## magnesium monoxide (MgO) in P6₃mc, No. 186, (112̄0) facet, film thickness 8.1 Å
HISS results
theoretical band gap: 5.31 eV
measured: bulk MgO (rocksalt, Fm-3m): band gap = 7.77 eV (300 K)

## In3AlGa2P6 in Cm
hybrid DFT (HSE06) results
theoretical band gap: 2.05 eV

## Zn3S2Te in P63mc
optPBE-vdW results
theoretical band gap: 0.25 eV

## barium metasilicate (BaSiO₃) in R3̄m, No. 166
evGW@r2SCAN results
theoretical band gap: 6.33 eV

## SrMgZnGa2 in I-4m2, (100) surface, 8.7 Å film
r2SCAN+D3(BJ)-ATM results
theoretical band gap: 0.00 eV

## (100)-oriented CsHO surface in Pnma, No. 62, film thickness 8.8 Å
HISS results
theoretical band gap: 4.62 eV

## (112̄0)-oriented Al₄InAs₄Sb surface in R3m, No. 160, film thickness 8.3 Å
HISS results
theoretical band gap: 1.86 eV

## TaSiC2 in Cm, (010) surface, 8.1 Å film
HSEsol results
theoretical band gap: 0.00 eV

## (0001)-oriented InZn₂La₄ surface in R3̄m, No. 166, film thickness 8.4 Å
HSE03 results
theoretical band gap: 0.00 eV

## (112̄0)-oriented KClF₂ surface in R3̄m, No. 166, film thickness 13.0 Å
hybrid DFT (HSE06) results
theoretical band gap: 5.21 eV

## (100)-oriented CuBa₂Ge₂O₇ surface in P4̄2₁m, No. 113, film thickness 8.5 Å
HISS results
theoretical band gap: 3.08 eV

## sodium iodate (NaIO₃) in Pnma, No. 62
hybrid DFT (HSE06) results
theoretical band gap: 5.24 eV

## BeZnS2 in Cm
DFT-LDA results
theoretical band gap: 2.65 eV

## CaZnPH in P63mc, (11-20) surface, 6.0 Å film
HISS results
theoretical band gap: 2.20 eV

## ScZrN2 in R-3m, (11-20) surface, 11.2 Å film
DFT (PBEsol) results
theoretical band gap: 0.00 eV

## (101̄0)-oriented CoIrTa surface in P6₃/mmc, No. 194, film thickness 3.7 Å
vdW-DF-cx results
theoretical band gap: 0.00 eV